PBE+D3(BJ)+SOC predicts that Al3P2As in Cm (remark: doubtful: it includes the strain energy of another functional's geometry) has an energy of formation of -0.5 eV/atom.
GGA-PBEsol gives the CsMn2P2(1 0 1) surface in I4/mmm (3.6 Å thick) a surface energy of 1.0 J/m2.
HSEsol predicts that a slab cut parallel to the (11-20) plane of Bi (around 12 angstroms thick, outermost bismuth swapped out for antimony) (remark: doubtful: the step to a band edge, which was taken from another method's bands, may not hold here) has an ionization energy of 4.8 eV.
GGA-PBE gives the (110) surface of CsCl-type LaZn in Pm-3m (10.6 Å film) a calculated band gap of 0.0 eV. When bulk LaZn (B2, Pm-3m) is measured, the band gap is 0 eV (a metal, no gap).
PBE0 predicts that Li5ReO6 in C2/m has a calculated band gap of 4.1 eV.
GGA-PBE predicts that a sheet of HfVSe2Te2 in Pm (1 layer) has a net moment of 0.2 μB/atom.
GGA-PBEsol predicts that Nb3V3Ga2 in R32 (remark: doubtful: it includes the strain energy of another functional's geometry) has an energy of formation of -0.2 eV/atom.
PBEsol+D3(BJ) gives neutral lithium in an interstitial position (Li_i) in CdZnO2 in P3m1 (pure-element reservoirs, 36-atom supercell) (remark: doubtful: it includes the strain energy of another functional's geometry) a defect formation energy of -1.8 eV.
LDA predicts that a neutral vacant cobalt site (VCo) (4-fold site) in Co3Al2GeO8 in Imm2 (pure-element reservoirs, 28-atom supercell) (remark: doubtful: it includes the strain energy of another functional's geometry) has a defect formation energy of 0.1 eV.
r²SCAN gives the wurtzite InSb(11-20) surface (7.0 Å thick) a mean distance to the nearest neighbour of 2.826 Å, a distance between the film's outermost nuclei of 5.134 Å and a shortest distance between two atoms of 2.807 Å.
r²SCAN+D3(BJ) predicts that YCl in R-3m has a density of states within about 0.2 eV of the Fermi level of 1.810 states/eV per atom and a mean Fermi velocity of 0.958 10⁵ m/s.
GGA-PBE predicts that the FeCoB2(0 1 0) surface in Amm2 (5.7 Å thick) has a net moment of 0.5 μB/atom.